## CdHg2Zn2Se5 (space group Imm2), (0 1 0) facet, 8.3 Å thick film
HSE06 hybrid DFT results
mean distance to the nearest neighbour: 2.511 Å
distance between the film's outermost nuclei: 7.028 Å
shortest distance between two atoms: 2.411 Å

## AlB7N4P4 (space group Cm), nanosheet, 2-layer stack
r²SCAN+D3(BJ) results
mean distance to the nearest neighbour: 1.617 Å
height between the outermost atoms: 23.92 Å
mean spacing of the layers: 13.26 Å